Calculations on KTl2YF6 (Fm-3m) with DFT (r2SCAN) yield a calculated Eg (direct) of 5.10 eV. Calculations on RbSrHgBi (F-43m) with hybrid DFT (HSE06) yield a calculated Eg (direct) of 1.21 eV. With DFT (r2SCAN), we obtain for BaAgF6 (P-1) a calculated Eg (direct) of 0.79 eV. With hybrid DFT (HSE06), we obtain for CuGaBr4 (I-4) a calculated Eg (direct) of 3.43 eV. Calculations on Tl4SnSBr4 (Pm) with r²SCAN+rVV10 yield a calculated Eg (direct) of 1.95 eV. With r²SCAN+rVV10, we obtain for HgPt(CN)2 (I4/mmm) a calculated Eg (direct) of 0.11 eV. With hybrid DFT (HSE06), we obtain for lithium nitridovanadate (I-42m) a calculated Eg (direct) of 4.16 eV. With hybrid DFT (HSE06), we obtain for CsInBr3 (P21/c) a calculated Eg (direct) of 3.93 eV.